When a (11-20) slab of CaSb (R3m, #160) (9.7 Å thin film) is calculated with HSE06, the electron affinity χ is 3.64 eV.

We ran SCAN+rVV10 on a neutral Cd vacancy (site 4 of 5) in Cd5Zn3Se2Te6 (R3m, #160) (simulation box of 48 atoms) (remark: doubtful: the moment doesn't fit the electron count, so bands are partly filled on this k-mesh) and found that its net spin magnetization integrated over the cell is 0.792 μ_B and its maximum atom-resolved spin moment is 0.109 μ_B.

We ran HSE06 on ScIn3GaN5 (Imm2, #44) and found that its theoretical width of the largest electronic gap close to E_F is 1.344 eV and its theoretical E_gap (HOMO-LUMO) is 1.344 eV.

When a (100) slab of RaCd2P2 (I4/mmm, #139) (8.5 Å thin film) is calculated with sX-LDA (remark: doubtful: the gap is so narrow that the bands may be crossed or inverted), the theoretical direct band gap is 0.135 eV.

When Zr2Al2Si2C5 (R-3m) is calculated with r²SCAN, the electronic DOS in a window of about ±0.4 eV centered on the Fermi energy is 0.127 states/eV per atom.

We ran r²SCAN on a (001) slab of SrMg2Rh (Cmcm, #63) (16.0 Å thin film) and found that its surface energy γ is 0.77 J m⁻².

We ran HSE03 on a neutral Ni vacancy (12-fold site) in Ni2Si (Pmmn, #59) (simulation box of 36 atoms) and found that its electronic DOS in a window of about ±0.4 eV centered on the Fermi energy is 0.273 states/eV per atom.

We ran r2SCAN+D3(BJ) on TaW2S6 (Cm, #8) and found that its a is 12.29 Å, its unit-cell parameter b is 3.228 Å, its cell parameter along the c axis is 9.612 Å, its ρ_calc is 7.477 g/cm³, its ⟨d_NN⟩ is 2.410 Å and its β (conventional cell) is 120.3 °.

When the (11-20) surface of EuAuAs (P63/mmc) (8.8 Å film) is calculated with HISS (remark: doubtful: it includes the strain energy of another functional's geometry), the surface energy γ is 0.91 J m⁻².

When Ag9Zn2Ga (P4/mmm, #123) is calculated with HSE06, the electronic DOS in a window of about ±0.4 eV centered on the Fermi energy is 0.259 states/eV per atom.

We ran r2SCAN+D3(BJ) on a (100) slab of Mg7InSn2 (I4/mmm, #139) (9.6 Å thin film) and found that its theoretical E_g is 0.00 eV.

When a (11-20) slab of CoAl (P3m1, #156) (4.0 Å thin film) is calculated with HSE03 (remark: doubtful: it includes the strain energy of another functional's geometry), the surface energy γ is 1.54 J m⁻².

We ran r²SCAN on Ni incorporated on the Pd sublattice (site 1 of 7) in Pd13Au3 (Amm2, #38) (1 out of 26) and found that its a is 7.889 Å, its unit-cell parameter b is 7.859 Å, its cell parameter along the c axis is 7.908 Å, its average distance from the impurity site to the 12 nearest atoms is 2.740 Å and its ΔV/V (per-atom volumes) is -0.592 %.

We ran r²SCAN on a (110) slab of Co4CuGa5 (P4/mmm, #123) (4.0 Å thin film) (remark: doubtful) and found that its spin polarization P close to the Fermi level is -50.46 %.

We ran EAM (force field) on a (001) slab of W2Mo9 (C2/m, #12) (10.9 Å thin film) and found that its surface energy γ is 2.67 J m⁻².

When the (11-20) surface of NdAl2Ge2 (P-3m1) (6.3 Å film) is calculated with PBEsol, the magnetization M is 0.68 Bohr magnetons per atom.

When a neutral Ni vacancy in Sc2IrNi3 (R-3m, #166) (pure-element reservoirs, 24-atom supercell) is calculated with MACE-MPA-0 (machine-learned potential), the E_form is 1.92 eV.

We ran PBEsol+SOC on a (100) slab of PdNi4 (C2/m, #12) (10.8 Å thin film) and found that its work function is 4.94 eV.

We ran HSE06 on a (11-20) slab of Rb2LiRhH6 (P-3m1, #164) (5.9 Å thin film) and found that its E_vac − E_VBM is 4.93 eV.

We ran r2SCAN+D3(BJ) on Ra2LaOsO6 (Fm-3m, #225) (remark: not the ground state) and found that its maximum atom-resolved spin moment is 1.622 μ_B.

When a (100) film of YIn6 (about 10 Å thick, with Zn for the outermost In) is calculated with PBEsol, the ⟨d_NN⟩ is 2.818 Å, the thickness between the outermost atoms is 7.404 Å and the substituent–host NN distance in the slab is 2.730 Å.

We ran r2SCAN+SOC on Ca incorporated on the Sb sublattice (6-fold site) in Sb4Te3 (R-3m, #166) (1 out of 16) and found that its ΔE_sub is -3.33 eV.

When RhNi4Al5 (P4/mmm) is calculated with r2SCAN+rVV10, the electronic DOS in a window of about ±0.2 eV centered on the Fermi energy is 0.376 states/eV per atom.

When the (110) surface of ThAu2In (Fm-3m) (5.0 Å film) is calculated with PBEsol, the surface energy γ is 1.10 J m⁻².